r²SCAN predicts that Fe2 Ni1 Pt5 (space group I4/mmm, No. 139) (-3.6% (001) biaxial strain) (remark: without LO-TO splitting) has a maximum zone-center phonon frequency (no LO-TO splitting) of 246 1/cm. PET-OMAD-S (machine-learned potential) gives In5PAs4 (space group I-4m2) (remark: without LO-TO splitting) a maximum zone-center phonon frequency (no LO-TO splitting) of 302 1/cm. r²SCAN predicts that La2CoRh2Ni (space group C2/m) (+0.8% uniaxial strain along [010]) (remark: without LO-TO splitting) has a maximum zone-center phonon frequency (no LO-TO splitting) of 233 1/cm. PET-MAD-S 1.6 (machine-learned potential) gives Cu1 Te2 Y1 (space group I-42d, No. 122) (remark: without LO-TO splitting) a maximum zone-center phonon frequency (no LO-TO splitting) of 178 1/cm. GGA-PBEsol gives BeS (space group F-43m) (on the lattice of BeSe) (remark: without LO-TO splitting) a maximum zone-center phonon frequency (no LO-TO splitting) of 438 1/cm. MACE-MPA-0 (machine-learned potential) predicts that Ag2 Li1 Lu1 P2 (space group P-3m1, No. 164) (remark: without LO-TO splitting) has a maximum zone-center phonon frequency (no LO-TO splitting) of 330 1/cm. MACE-MPA-0 (machine-learned potential) gives B2 Co2 Mn1 Ni1 (space group Fmm2, No. 42) ([001]–[100] shear strain: +1.5%) (remark: without LO-TO splitting) a maximum zone-center phonon frequency (no LO-TO splitting) of 498 1/cm. vdW-DF3-opt1 predicts that Mo2N (space group R-3m) (remark: without LO-TO splitting) has a maximum zone-center phonon frequency (no LO-TO splitting) of 626 1/cm. GGA-PBEsol predicts that Al3 In2 P5 (space group I-4m2, No. 119) (at 3 GPa) (remark: without LO-TO splitting) has a maximum zone-center phonon frequency (no LO-TO splitting) of 456 1/cm. HSE06 predicts that TaSi4C4Sn (space group P3m1) (remark: without LO-TO splitting) has a maximum zone-center phonon frequency (no LO-TO splitting) of 933 1/cm. HSE06 gives K1 Rh1 Se2 (space group R3m, No. 160) (+3% (0001) biaxial strain) (remark: without LO-TO splitting) a maximum zone-center phonon frequency (no LO-TO splitting) of 244 1/cm. SevenNet-l3i5 (machine-learned potential) gives Al4 In1 P5 (space group I-4, No. 82) (remark: without LO-TO splitting) a maximum zone-center phonon frequency (no LO-TO splitting) of 400 1/cm.